First-principles data

compound; space group; system; method; remark; result; experiment
SbNiO3; R-3c; -; GGA-PBE; doubtful: it includes the strain energy of another functional's geometry; formation energy -0.79 eV per atom; -
BaTiO2S; Pmm2; -; MACE-MPA-0+D3(BJ) (machine-learned potential); -; formation energy -2.69 eV per atom; -
PbCdSe2; Cm; -; LDA; doubtful; hole mass (harmonic mean over directions) 0.343 m_e; -
B1 PbSe; -; -; HSE; -; theoretical band gap 0.63 eV; band gap 0.27 eV (halite)
Pb2ScVO6; Amm2; -; SevenNet-l3i5+D3(BJ) (machine-learned potential); -; volume 13.6 Å³ per atom; -
NaLiSiH6; F-43m; +1% uniaxial strain along [111]; GGA-PBE; -; theoretical band gap 1.53 eV; -
TlGa2As3; I-4m2; -; LDA; without LO-TO splitting; highest zone-center phonon 256 cm⁻¹; -
CaPbCrNbO6; F-43m; -; GGA-PBEsol; -; formation energy -2.34 eV per atom; -